Computed values

Q: What does LAK ΔSCF on r²SCAN geometries give for an O atom (of a hydroxyl; neighbours Ga at 1.87 Å (which has 4 O), In at 2.24 Å (6 O); H at 1.019 Å; 1.02 Å from the defect) at interstitial H (charge -1; as a hydroxyl; nearest metals Ga at 2.2 Å, Zn at 2.4 Å, In at 2.7 Å, Ga at 2.8 Å and Zn at 2.9 Å) in low-density non-crystalline InGaZnO4 (mass density 5.53 g/cm³) (remark: a learned potential made the glass; metals trap two of the electrons, and in HSE06 such forms are almost never as stable as charge +1; includes a lasting rearrangement of the glass; without the cell's charged background, about 0.2 eV higher per unit of positive charge)?
A: The ΔBE(O 1s) relative to the O mean in the defect-free film is 1.14 eV.

Q: What does RPBE ΔSCF on r²SCAN+rVV10 geometries give for an O atom (in C2H5O; bonded to C, and to 3 Mo of the surface) of reacted Si(OEt)4 (split into C6H15O3Si (on Mo and O) and C2H5O (on Mo)) on (110) surface of molybdenum with a 2×1 superstructure of oxygen in threefold hollows at half-monolayer coverage (surface concentration Γ = 0.89 nm⁻²) (remark: not checked against measurements; other products may be lower)?
A: The core-level O 1s binding-energy shift (relative to O bonded to C and Si in gaseous Si(OEt)4, after adding the adsorbate-free surface's work function) is -0.60 eV.

Task: estimate the r²SCAN ΔSCF on HSE06 geometries result for an O atom (bonded to 2 Si at 1.62 to 1.65 Å with an angle of 137°; 2.2 Å from the defect's centre; 1.9 Å into the amorphous SiO2 from the interface) at a Si dangling bond (backed by three O) with added Cl (charge 0; 2.9 Å into the amorphous SiO2 from the interface) in a stack of SiO2 on Si(001) (remark: atoms' shifts narrowly missed their lab check; one small model of the interface).
Answer: ΔBE (O 1s, same atom, with defect minus without) 0.32 eV

Q: What does HSE06 ΔSCF on r²SCAN geometries give for the O atom (of those within 4 Å) whose 1s level changes most at an O vacancy holding two H (charge 0) in amorphous Ga2O3 (a-Ga2O3) (remark: not checked against measurements; a learned potential made the glass)?
A: The average O 1s binding energy shift of 4 sites with respect to the O average in the defect-free film is 0.14 eV, the lowest of 4 site-resolved oxygen 1s binding-energy shifts, with the oxygen mean in the defect-free film taken as zero is -0.60 eV, the O 1s chemical shift with respect to the average O 1s binding energy in the defect-free film, highest of 4 sites is 0.97 eV and the O 1s XPS BE shift variability between sites (1 SD, n = 4) is 0.66 eV.

Task: estimate the r²SCAN ΔSCF on r²SCAN+rVV10 geometries result for an O atom (in a molecule with no bond to the surface; bonded to H and C; accepting an H bond from O, donating an H bond to O) of intact adsorbed MeOH on α-cristobalite SiO2(101) with 2.4 OSiMe3 and 2.4 OH per nm² (coverage 0.61 per nm²) (remark: not checked against measurements; one of several forms of this termination).
Answer: shift in oxygen 1s binding energy from that of oxygen bonded to hydrogen and carbon in methanol vapour -1.28 eV, initial-state part of the O 1s shift (relative to O bonded to H and C in gaseous MeOH) 0.21 eV and final-state (screening) part of the O 1s shift (relative to O bonded to H and C in gaseous MeOH) -1.49 eV

Q: What does PBEsol ΔSCF on r²SCAN+rVV10 geometries give for an O atom (bonded to H and C, and to Al of the surface; donating an H bond to O) of intact adsorbed acetylacetone (enol) on bare RuAl(110) surface (surface concentration Γ = 1.00 nm⁻²) (remark: not checked against measurements)?
A: The core-level O 1s binding-energy shift (relative to O bonded to H and C in gaseous Hacac, after adding the adsorbate-free surface's work function) is -1.32 eV.

Task: estimate the HSE06 ΔSCF on r²SCAN geometries result for an O atom (of a hydroxyl; neighbours In at 2.12 Å (which has 6 O), In at 2.12 Å (5 O), In at 2.38 Å (6 O); H at 0.978 Å; 0.98 Å from the defect) at interstitial H (charge +1; as a hydroxyl; nearest metals In at 2.3 Å, In at 2.6 Å, Zn at 2.6 Å, In at 2.6 Å and In at 2.8 Å) in In-Ga-Zn oxide (amorphous, 4:1:1 metal atomic ratio) (remark: a learned potential made the glass; without the cell's charged background, about 0.2 eV higher per unit of positive charge).
Answer: ΔBE(O 1s) relative to the O mean in the defect-free film 1.66 eV

Q: What does HSE06 ΔSCF give for an O atom (bonded to 2 Si at 1.63 to 1.67 Å with an angle of 127°; 3.2 Å from the defect's centre; 0.9 Å into the amorphous SiO2 from the interface) at a Si dangling bond (backed by two Si and one Ge) (charge 0; spin moment 1 μB; 0.9 Å into the Si0.75Ge0.25 from the interface) in a stack of SiO2 on (110)-oriented Si0.75Ge0.25 strained to match the silicon lattice (remark: atoms' shifts narrowly missed their lab check; one small model of the interface; the mean of any spin-split line)?
A: The ΔBE (O 1s, same atom, with defect minus without) is -0.01 eV.

Task: estimate the r²SCAN ΔSCF result for an O atom (of a hydroxyl; neighbours In at 2.20 Å (which has 5 O), In at 2.22 Å (6 O), In at 2.25 Å (5 O); H at 0.971 Å; 0.97 Å from the defect) at interstitial H (charge -1; as a hydroxyl; nearest metals In at 2.4 Å, In at 2.5 Å, In at 2.5 Å, In at 2.6 Å and In at 3.1 Å) in In-Ga-Zn oxide (amorphous, 10:1:1 metal atomic ratio) (remark: a learned potential made the glass; it may ionize in a larger cell; metals trap two of the electrons, and in HSE06 such forms are almost never as stable as charge +1; includes a lasting rearrangement of the glass; without the cell's charged background, about 0.2 eV higher per unit of positive charge).
Answer: ΔBE(O 1s) relative to the O mean in the defect-free film 2.20 eV

Task: estimate the r²SCAN ΔSCF result for an O atom (neighbours Ga at 1.78 Å (which has 4 O), Zn at 2.00 Å (5 O), In at 2.08 Å (6 O); 3.02 Å from the defect) at interstitial H (charge -1; as H on metal; nearest metals Ga at 1.6 Å, Ga at 2.4 Å, Zn at 2.5 Å, Zn at 3.0 Å and In at 3.5 Å) in amorphous In-Ga-Zn oxide (In:Ga:Zn = 2:2:1) (remark: not checked against measurements; a learned potential made the glass; usually not the lowest form at this charge; includes a lasting rearrangement of the glass; without the cell's charged background, about 0.2 eV higher per unit of positive charge).
Answer: ΔBE(O 1s) relative to the O mean in the defect-free film -0.57 eV

Q: What does HSE06 ΔSCF on r²SCAN+rVV10 geometries give for a surface O atom (bonded to 4 La; 1.1 Å below the adsorbate-free surface's top heavy atom) beside reacted acetic acid (split into C2H3O2 (on La) and H (on O)) on clean h-La2O3(0001) surface (surface concentration Γ = 0.83 nm⁻²) (remark: its lab check passed, but had no case like this; the substrate's O line converged slowly; other products may be lower; a little less sure, as it converged slowly)?
A: The E_B(O 1s) − E_B(substrate O 1s) is -0.20 eV.

Q: What does PBEsol ΔSCF on HSE06 geometries give for an O atom (bonded to 1 Ga at 1.92 Å, 1 Zn at 1.97 Å and 1 In at 2.07 Å; 6.4 Å into the amorphous InGaZnO4 from the interface) in a stack of a-HfO2/a-InGaZnO4 stack (remark: atoms' shifts narrowly missed their lab check; one small model of the interface)?
A: The oxygen 1s binding energy minus its average over the interior of the amorphous InGaZnO4 layer is -0.44 eV, the initial-state O 1s core-level shift with respect to the average line position inside the a-InGaZnO4 is -0.33 eV and the ΔBE(O 1s) from final-state screening (vs. a-InGaZnO4 interior average) is -0.11 eV.

Q: What does RPBE ΔSCF on r²SCAN+rVV10 geometries give for an O atom (bonded to C; one of 3 alike) of intact adsorbed Mo(CO)6 on clean W(110) (surface concentration Γ = 0.88 nm⁻²) (remark: not checked against measurements; at best metastable, as a reacted form is lower; a charge-transfer final state, so the main line may lie higher)?
A: The O 1s binding energy plus the adsorbate-free surface's work function, minus the 1s binding energy of O bonded to C in gaseous hexacarbonylmolybdenum is -2.14 eV.

Task: estimate the HSE06 ΔSCF result for an O atom (bonded to 1 Si at 1.61 Å and 2 Hf at 2.26 to 2.29 Å; 4.7 Å from the defect's centre; 0.2 Å into the monoclinic HfO2 from the interface) at an O vacancy with 2 La in place of 2 Hf beside it (charge 0; 0.9 Å into the monoclinic HfO2 from the interface) in a stack of monoclinic HfO2(001) on amorphous SiO2 (remark: atoms' shifts narrowly missed their lab check; one small model of the interface; includes a wider rearrangement of the stack).
Answer: ΔBE (O 1s, same atom, with defect minus without) 0.13 eV

Q: What does LAK ΔSCF on r²SCAN geometries give for a random atom in In-Ga-Zn oxide (amorphous, 2:1:1 metal atomic ratio) (defects: none) (remark: not checked against measurements; a learned potential made the glass)?
A: The average O 1s binding energy shift of 56 sites with respect to the O average in the defect-free film is -0.03 eV, the lowest of 56 site-resolved oxygen 1s binding-energy shifts, with the oxygen mean in the defect-free film taken as zero is -0.77 eV, the O 1s chemical shift with respect to the average O 1s binding energy in the defect-free film, highest of 56 sites is 0.52 eV, the O 1s XPS BE shift variability between sites (1 SD, n = 56) is 0.34 eV, the ΔE_B(O 1s) averaged over the 7 sites with a first coordination shell of 2 In and 1 Ga, measured from the mean O value in the film without defects is -0.19 eV and the O 1s core-level shift (CLS) averaged over the 8 sites with 2 In, 1 Ga and 1 Zn as bonded neighbours, referenced to the mean O binding energy in the defect-free film is 0.06 eV.

Task: estimate the LAK ΔSCF on r²SCAN geometries result for an O atom (neighbours Ga at 1.89 Å (which has 4 O), Ga at 2.08 Å (5 O), Zn at 2.09 Å (4 O), Zn at 2.12 Å (5 O)) in In-Ga-Zn oxide (amorphous, 1:3:2 metal atomic ratio) (undefected host, quenched structure no. 3) (remark: not checked against measurements; a learned potential made the glass).
Answer: ΔBE(O 1s) relative to the O mean in the defect-free film 0.16 eV

Task: estimate the HSE06 ΔSCF on r²SCAN geometries result for an O atom (of a hydroxyl; neighbours Ga at 1.95 Å (which has 5 O), Zn at 2.10 Å (4 O), Zn at 2.10 Å (5 O); H at 1.000 Å; 1.0 Å from the defect) at interstitial H (charge +1; as a hydroxyl; nearest metals Ga at 2.4 Å, Zn at 2.5 Å, Zn at 2.5 Å, Ga at 2.7 Å and Ga at 2.8 Å) in amorphous Ga-Zn oxide (Ga:Zn = 2:1) (remark: a learned potential made the glass; without the cell's charged background, about 0.2 eV higher per unit of positive charge).
Answer: ΔBE(O 1s) relative to the O mean in the defect-free film 1.66 eV

Task: estimate the PBEsol ΔSCF on r²SCAN geometries result for zinc replacing aluminum paired with a vacancy on the oxygen sublattice in corundum (Al2O3) (charge -1, atom: O with 3 Al at 1.81 to 1.91 Å and 1 Zn at 2.06 Å, 2.1 Å from the defect) (remark: such values missed their lab check).
Answer: O 1s core-level shift relative to the perfect crystal -0.98 eV

Q: What does r²SCAN ΔSCF on HSE06 geometries give for an O atom (bonded to 2 Si at 1.63 to 1.65 Å with an angle of 120°; 5.2 Å from the defect's centre; 1.9 Å into the Si from the interface) at interstitial H (charge 0; spin moment 1 μB; 0.4 Å into the Si from the interface) in a stack of Si4O5N2/Si(001) stack (remark: atoms' shifts narrowly missed their lab check; one small model of the interface; the mean of any spin-split line; includes this model's interface dipole)?
A: The O 1s CLS vs. mean BE inside defect-free a-Si4O5N2 is -1.41 eV.

Q: What does PBEsol ΔSCF on HSE06 geometries give for an O atom (bonded to 1 Si at 1.64 Å and 2 Hf at 2.14 to 2.16 Å; 0.4 Å into the amorphous SiO2 from the SiO2/HfO2 interface nearest the channel's upper face) in a stack of HfO2/SiO2/Si(001) stack with La doping in the dielectric (remark: atoms' shifts narrowly missed their lab check; one small model of the interface)?
A: The O 1s XPS chemical shift referenced to the mean line in the interior of the amorphous SiO2 above the channel is -0.47 eV, the initial-state contribution to the O 1s core-level shift relative to the mean line position inside the amorphous SiO2 on the upper face of the channel is 0.13 eV and the final-state shift ΔE_final(O 1s) from the mean line inside the a-SiO2 on the upper channel surface is -0.60 eV.

Task: estimate the r²SCAN ΔSCF on HSE06 geometries result for an O atom (bonded to 1 H at 0.97 Å, 1 Al at 1.80 Å and 1 Zn at 2.01 Å; bonded to the added H; 0.1 Å into the amorphous InGaZn4O7 from the interface) at C on O's site with added H (charge 0; spin moment 1 μB; 1.4 Å into the amorphous InGaZn4O7 from the interface) in a stack of a-Al2O3/a-InGaZn4O7 stack (remark: atoms' shifts narrowly missed their lab check; one small model of the interface; the mean of any spin-split line; includes a wider rearrangement of the stack; a lower structure may be missing).
Answer: ΔBE (O 1s, same atom, with defect minus without) 1.99 eV

Task: estimate the PBEsol ΔSCF on r²SCAN geometries result for bromine replacing oxygen in monoclinic HfO2 (charge +3, on the O site with 3 Hf at 2.04 to 2.14 Å, atom: O with 1 Br at 2.00 Å and 3 Hf at 2.16 to 2.31 Å, 2.0 Å from the defect) (remark: such values missed their lab check).
Answer: O 1s binding energy shift with respect to the corresponding site in the pristine bulk 1.34 eV and O 1s core-level shift with respect to the site-averaged pristine bulk value 1.10 eV

Q: What does PBEsol ΔSCF on r²SCAN geometries give for fluorine replacing oxygen paired with a vacancy on the oxygen sublattice in cubic Y2O3 (charge +1, atom: O with 4 Y at 2.22 to 2.32 Å, 2.9 Å from the defect) (remark: such values missed their lab check)?
A: The O 1s core-level shift relative to the perfect crystal is 0.40 eV.

Q: What does PBEsol ΔSCF on r²SCAN+rVV10 geometries give for an O atom (bonded to H and C) of intact adsorbed EtCOOH on clean Ru(0001) (surface concentration Γ = 0.99 nm⁻²) (remark: not checked against measurements)?
A: The core-level O 1s binding-energy shift (relative to O bonded to H and C in gaseous EtCOOH, after adding the adsorbate-free surface's work function) is -1.73 eV.